| Compound | Symmetry | Case | Functional | Mean NN distance [Å] | Height difference between the highest and lowest nuclei in the film [Å] | Shortest interatomic contact [Å] |
|---|---|---|---|---|---|---|
| CuInSn2(110) slab | P4/mmm | 4.5 Å thin film | r2SCAN | 2.809 | 2.428 | 2.639 |